Computed values

Calculations on Zr3Hf3N in #227 with DFT-r2SCAN yield a total magnetic moment per atom of 0.27 μB/atom.
Calculations on SrGeTeO6 in #149 with derived from a search for surface states (r²SCAN) yield a surface band gap as a percentage of the bulk gap at the semi-local level of 91 %.